Simulation summary

crystal, system, theory, remark, result
"As-doped ZnO (P63mc, 6.25% of Zn sites substituted, 2.6×10²¹ cm⁻³)", "neutral dopant superlattice, lattice fixed at the undoped r2SCAN value, Cs site, without SOC", r2SCAN, not checked against measurements, "rms electron–impurity matrix element times supercell volume at momentum transfer 0.60 Å⁻¹, 1.05 eV from the band edge 150 eV Å³"
In-site-doped InSb (F-43m) with 9.0×10²⁰ Ge atoms per cm³ (6.25% of that sublattice), "periodically arranged neutral impurities, cell dimensions from r2SCAN+rVV10 for the undoped crystal, no spin-orbit interaction", r2SCAN, not checked against measurements; the doped cell's gap is inverted, "rms electron–impurity matrix element times supercell volume at momentum transfer 0.96 Å⁻¹, 0.72 eV from the band edge 140 eV Å³"
Sb-site-doped InSb (F-43m) with 2.3×10²⁰ Te atoms per cm³ (1.56% of that sublattice), "periodically arranged neutral impurities, cell dimensions from r2SCAN+rVV10 for the undoped crystal, no spin-orbit interaction", TASK on r²SCAN geometries, not checked against measurements, "rms electron–impurity matrix element times supercell volume at momentum transfer 0.83 Å⁻¹, 0.75 eV from the band edge 110 eV Å³"
cubic SrTiO3 (Pm-3m) doped with Nb on 3.7% of the Ti sites (6.2×10²⁰ cm⁻³), "periodic neutral impurities, r2SCAN lattice of the undoped host, spin-orbit coupling neglected", r2SCAN, not checked against measurements; forms that distort the whole host were lower, "rms electron–impurity matrix element times supercell volume at momentum transfer 0.54 Å⁻¹, 0.04 eV from the band edge 28 eV Å³"
In-site-doped InSb (F-43m) with 4.5×10²⁰ Sn atoms per cm³ (3.12% of that sublattice), "periodically arranged neutral impurities, cell dimensions from r2SCAN+rVV10 for the undoped crystal, no spin-orbit interaction", LAK on r²SCAN geometries, not checked against measurements, "rms electron–impurity matrix element times supercell volume at momentum transfer 0.83 Å⁻¹, 0.74 eV from the band edge 180 eV Å³"
cubic SrTiO3 (Pm-3m) doped with H on 1.23% of the O sites (6.2×10²⁰ cm⁻³), "periodic neutral impurities, r2SCAN lattice of the undoped host, spin-orbit coupling neglected", r2SCAN, not checked against measurements, "rms electron–impurity matrix element times supercell volume at momentum transfer 0.54 Å⁻¹, 0.04 eV from the band edge 7 eV Å³"
"α-Ga2O3:Si (R-3c) with Si_Ga on 3.12% of Ga sites, 1.3×10²¹ cm⁻³", "periodic neutral impurities, r2SCAN lattice of the undoped host, spin-orbit coupling neglected", r2SCAN, not checked against measurements, "rms electron–impurity matrix element times supercell volume at momentum transfer 0.70 Å⁻¹, 1.31 eV from the band edge 19 eV Å³"
Zn2SnO4 (P4122) with Mo on 6.25% of the Sn sites (7.7×10²⁰ cm⁻³), "periodic array of neutral dopants, at the undoped r2SCAN lattice, no spin-orbit coupling", TASK on r²SCAN geometries, not checked against measurements, "rms electron–impurity matrix element times supercell volume at momentum transfer 0.63 Å⁻¹, 1.11 eV from the band edge 62 eV Å³"
arsenic-doped P6₃mc ZnO with 1.39% substitution on the zinc sublattice (5.9×10²⁰ dopant atoms/cm³), "neutral dopant superlattice, lattice fixed at the undoped r2SCAN value, Cs site, without SOC", LAK on r²SCAN geometries, "not checked against measurements; another form is close in energy, and other methods may prefer it", "rms electron–impurity matrix element times supercell volume at momentum transfer 0.40 Å⁻¹, 0.54 eV from the band edge 140 eV Å³"
MgZnO2 (Pmc21) with Sb on 6.25% of the Zn sites (1.3×10²¹ cm⁻³), "ordered alloy, periodic array of neutral dopants, at the undoped r2SCAN lattice, site symmetry m, no spin-orbit coupling", HSE06 on r²SCAN geometries, "not checked against measurements; another form is close in energy, and other methods may prefer it", "rms electron–impurity matrix element times supercell volume at momentum transfer 0.74 Å⁻¹, 1.26 eV from the band edge 260 eV Å³"
InGaZnO4 (R3m) with W on 4% of the Ga sites (4.9×10²⁰ cm⁻³), "crystal with Ga and Zn in separate layers, periodic array of neutral dopants, at the undoped r2SCAN lattice, site symmetry 3m, no spin-orbit coupling", TASK on r²SCAN geometries, "not checked against measurements; another form is close in energy, and other methods may prefer it", "rms electron–impurity matrix element times supercell volume at momentum transfer 0.50 Å⁻¹, 0.80 eV from the band edge 11 eV Å³"
rutile GeO2 (P42/mnm) with Hf on 4.17% of the Ge sites (1.5×10²¹ cm⁻³), "periodic array of neutral dopants, at the undoped r2SCAN lattice, no spin-orbit coupling", HSE06 on r²SCAN geometries, not checked against measurements, "rms electron–impurity matrix element times supercell volume at momentum transfer 0.73 Å⁻¹, 1.54 eV from the band edge 31 eV Å³"
"α-Ga2O3:Si (R-3c) with Si_Ga on 6.25% of Ga sites, 2.6×10²¹ cm⁻³", "periodic neutral impurities, r2SCAN lattice of the undoped host, spin-orbit coupling neglected", HSE06 on r²SCAN geometries, not checked against measurements, "rms electron–impurity matrix element times supercell volume at momentum transfer 0.86 Å⁻¹, 1.91 eV from the band edge 27 eV Å³"
"Se-substituted 2H-MoTe2 (P63/mmc, 2.08% of Te replaced, N_Se = 5.4×10²⁰ cm⁻³)", "layered bulk crystal, periodic neutral dopants, pristine r2SCAN+rVV10 cell, no SOC", r²SCAN on r²SCAN+rVV10 geometries, not checked against measurements, "rms electron–impurity matrix element times supercell volume at momentum transfer 0.59 Å⁻¹, 0.02 eV from the band edge 4 eV Å³"
cadmium-doped P6₃mc ZnO with 1.39% substitution on the zinc sublattice (5.9×10²⁰ dopant atoms/cm³), "periodic neutral impurities, r2SCAN lattice of the undoped host, spin-orbit coupling neglected", TASK on r²SCAN geometries, not checked against measurements, "rms electron–impurity matrix element times supercell volume at momentum transfer 0.40 Å⁻¹, 0.54 eV from the band edge 51 eV Å³"
cubic ZnS (F-43m) doped with Al on 1.56% of the Zn sites (4.0×10²⁰ cm⁻³), "periodic neutral impurities, r2SCAN lattice of the undoped host, spin-orbit coupling neglected", TASK on r²SCAN geometries, not checked against measurements, "rms electron–impurity matrix element times supercell volume at momentum transfer 0.51 Å⁻¹, 0.81 eV from the band edge 79 eV Å³"